Computed values

When V_O–N complex near the a-HfO2/a-In2O3 interface (6.5 Å into the a-In2O3 from interface 1) is calculated with HSE06 (remark: one site in one model; shallow levels aren't counted; the defect moves or rebonds away from this site; includes a wider rearrangement of the stack; a more oxidized form may be more stable; its depth differs with its charge), the equilibrium charge state over the entire bandgap of amorphous In2O3 is 5 e.